Computed values

Task: estimate the GGA-PBE result for Co1 Pd2 Ru1 Si8 [P2/m].
Answer: mean distance between the palladium site and the 8 closest atoms 2.505 Å

Task: estimate the GGA-PBEsol result for Co2 Pd1 Ru1 Si8 [P2/m].
Answer: mean distance between the palladium site and the 8 closest atoms 2.491 Å